{"formula": "CuPt-ordered Ga0.5Al0.5As", "case": "under uniaxial strain of -2.25% in the [0001] direction, other dimensions fixed", "xc": "LDA", "energy relative to the unstrained structure [meV per atom]": 5.396, "uniaxial stress (tension positive) [GPa]": -3.462}